DFT results

We ran DFT-PBEsol on Hf2N (P4_2/mnm, no. 136) and found that its volume is 15.2 Å³ per atom.